DFT results

Task: estimate the r2SCAN on HSE06 geometries result for the La vacancy (V_La) in hexagonal La2O3 (charge 0, spin 1/2, about C1 symmetry, nucleus: La with 7 O at 2.27 to 2.93 Å, 4.74 Å from the atom with the most spin) (remark: a lower, rearranged state exists; the state is in doubt; the isotropic part lacks core polarization).
Answer: isotropic hyperfine constant a_iso of ¹³⁹La 4.96 MHz and lanthanum-139 axial hyperfine parameter b (with A∥ = a + 2b) 1.08 MHz